Calculated properties

acetic acid adsorbed on a free monolayer of MoSe2, coverage 0.66 per nm², intact by r²SCAN+rVV10 => shortest nonbonded H···Se distance between adsorbate H and surface Se 3.06 Å, largest change in C-O bond length on adsorption -0.003 Å, largest change in C-H bond length on adsorption 0.002 Å, largest change in O-H bond length on adsorption 0.001 Å